First-principles data

With r2SCAN, we obtain for an In atom (with a share of the trapped electrons; neighbours O at 2.08, 2.25, 2.36 and 2.49 Å; nearest metal Zn at 2.76 Å; 1.8 Å from the defect) at an O vacancy with one H 4.4 Å away (charge -1; as H on metal; the missing O was bonded to 2 In and 2 Zn; the metals nearest to the vacant site are In at 1.8 Å, In at 2.0 Å, Zn at 2.2 Å, Zn at 3.2 Å and In at 3.5 Å) in amorphous ternary oxide containing indium and zinc in a mole ratio of 2 to 1 (remark: a learned potential made the glass; the structure isn't a minimum in HSE06; it may ionize in a larger cell; metals trap two of the electrons, and in HSE06 such forms are almost never as stable as charge +1) a n_s(defect) − n_s(no defect) within the same atom's sphere of 0.14. With HSE06, we obtain for interstitial O in amorphous In2O3 (mean over 5 sites with 3 In around the defect's anion, Fermi level at the conduction band minimum, against ½O2) (remark: a learned potential made the glass; not checked against measurements, and a related check on crystals missed) an E_f (q = -2) of -0.03 eV. Calculations on a C-on-O substitution next to a La-on-Hf substitution in monoclinic hafnium dioxide (P2₁/c, #14) (ground-state structure at each charge state q) with r2SCAN (remark: the supercell may bias an open shell's anisotropy; not checked against measurements) yield a dE_f/dε for biaxial strain in the (001) plane, tension positive, q = 0 of -246 meV/% and a strain derivative of the defect formation energy under uniaxial tension along [100], charge state 0 of -65 meV/%. With LAK on r2SCAN geometries, we obtain for a Zn atom (bonded to 4 O; 3.13 Å from the defect) at an O vacancy holding two H (charge +2; as one H on metal and a hydroxyl; the missing O was bonded to 2 Ga and 1 Zn; nearest metals Ga at 1.8 Å, Ga at 1.9 Å, Zn at 3.2 Å, Ga at 3.4 Å and Ga at 3.5 Å) in amorphous ternary oxide containing gallium and zinc in a mole ratio of 2 to 1 (remark: such values missed their lab check; a learned potential made the glass) a ⁶⁷Zn quadrupolar coupling constant C_Q of -13.7 MHz. Calculations on the reaction CH2CHCHC* → CHCHCHC* + H* on Ni/Si-terminated NiSi(010) (axes b < a < c) with harmonic transition-state theory on r2SCAN+rVV10//rev-vdW-DF2 (remark: the same calculation in rev-vdW-DF2 missed its lab check on barriers; the surface itself rearranges) yield a log10 of the site-normalized backward rate constant in s⁻¹ at unit coverages, 300 °C of 4.4. Calculations on an O atom (bonded to 2 In and 2 Zn; 2.93 Å from the defect) at an O vacancy holding two H (charge 0; as two H on metals; the missing O was bonded to 4 Zn; nearest metals Zn at 1.9 Å, Zn at 1.9 Å, Zn at 1.9 Å, Zn at 2.2 Å and Ga at 3.5 Å) in amorphous In-Ga-Zn oxide (In:Ga:Zn = 5:1:6) with HSE06 on r2SCAN geometries (remark: such values missed their lab check; a learned potential made the glass) yield a ¹⁷O C_Q of -1.81 MHz. With r2SCAN-D4//ωB97X-D3(BJ), we obtain for the gas-phase dissociation PtMe3(NH2) → PtMe3 + NH2 (remark: not checked against measurements) a bond dissociation energy D_0 of 2.46 eV. Calculations on a Nb-on-W substitution next to an O-on-Se substitution in 2H-tungsten diselenide (2H polytype, at the measured lattice, charge -1, Cs symmetry, local vibrational mode: the highest of 5) with RPBE yield a harmonic wavenumber ν̃ of 500 cm-1. With r2SCAN, we obtain for the N interstitial next to a vacant Cu site in monoclinic CuAl (C2/m, #12) (Cu vacancy at the 4i site, nearest neighbor Al at 2.49 Å, β = 125°) a point-defect relaxation volume from a 240-site supercell calculation of 2.2 Å³, a nearest defect atom–Al distance of 1.83 Å, a N defect to vacant-site-center distance of 1.60 Å and a Bader charge on the N point-defect atom of -2.28 e. Calculations on Li on Al's site next to interstitial H in wurtzite AlN (P63mc) (charge -1, atom: Li with 1 H at 1.76 Å, 4 N at 1.92 to 2.36 Å and 3 Al at 2.56 to 2.57 Å, part of the defect) with HSE06 ΔSCF on r2SCAN geometries (remark: such values missed their lab check, which had only other elements) yield a Li 1s core-level shift with respect to Li_Al in the -2 charge state of 0.92 eV. With rev-vdW-DF2, we obtain for the reaction Rh(cod)(Cp)* → Rh(Cp)* + cod* on Rh(100) (cod: 1,5-cyclooctadiene) (remark: this method missed its lab check; a much lower path may exist; DFT didn't follow the whole path) an E_TS − E_IS, with the adsorbed reactant as initial state of 2.18 eV and an E_TS relative to the gas-phase reactant of 0.20 eV. With G0W0@ωB97X-D3(BJ)//ωB97X-D3(BJ), we obtain for gaseous CoCp(CO)(N2) (name: carbonyl(cyclopentadienyl)(dinitrogen)cobalt) (remark: not checked against measurements; a ground state's spin is unsure) a BE of occupied level 1 (levels counted from the highest, degeneracies grouped) of 7.0 eV, a BE of occupied level 2 (levels counted from the highest, degeneracies grouped) of 7.3 eV, a BE of occupied level 3 (levels counted from the highest, degeneracies grouped) of 7.9 eV, a BE of occupied level 4 (levels counted from the highest, degeneracies grouped) of 9.1 eV, a BE of occupied level 5 (levels counted from the highest, degeneracies grouped) of 9.6 eV and a BE of occupied level 6 (levels counted from the highest, degeneracies grouped) of 9.6 eV. Calculations on a single Zn adatom at a close-packed step on vicinal Ta(110) with transition-state theory on RPBE with PBEsol's prefactor (remark: the same calculation in r2SCAN+rVV10 missed its lab check on barriers) yield a hop frequency per pathway along the bottom of the step at 25 °C of 9.4e+08 s⁻¹, a hop frequency per pathway along the bottom of the step at 100 °C of 4.4e+09 s⁻¹, a hop frequency per pathway along the bottom of the step at 250 °C of 2.6e+10 s⁻¹ and a hop frequency per pathway along the bottom of the step at 400 °C of 6.8e+10 s⁻¹. Calculations on an O atom (bonded to 3 In and 1 Ga; 3.83 Å from the defect) at an O vacancy (charge +2; the missing O was bonded to 3 In; nearest metals In at 2.3 Å, In at 2.6 Å, Ga at 2.9 Å, In at 3.3 Å and Ga at 3.4 Å) in amorphous ternary oxide containing indium and gallium in a mole ratio of 2 to 1 with LAK on r2SCAN geometries (remark: such values missed their lab check; a learned potential made the glass; the sign means little, as η is near 1) yield a ¹⁷O C_Q of -2.15 MHz. With r2SCAN molecular dynamics, we obtain for the recoil ejection of SiF from the surface of Si(110) with one Si-H bond per outermost atom, of which 9.6 per nm² are converted to Si-F (8.71 eV center-of-mass recoil of SiF along the outward normal, with its Si atom 1.34 Å below the highest atom and 3 Si-Si bonds to the substrate, cell area 1.25 nm², T = 0 K, one trajectory) a restoring force on the SiF group at t = 109.71 fs of 0.34 eV/Å and a restoring force on the SiF group at t = 142.41 fs of 0.18 eV/Å. With DD-PBE0 on HSE06 geometries, we obtain for substitutional Ga next to substitutional S in germanium (Ge) (at the measured lattice, charge 0, spin 1/2, about C3v symmetry, nucleus: Ga with 3 Ge at 2.43 Å and 1 S at 2.52 Å, part of the defect, 4.03 Å from the atom with the most spin) (remark: the cell is far too small for this state; sensitive to the k-mesh) a net spin within the atom's Voronoi cell of 0.012 electrons.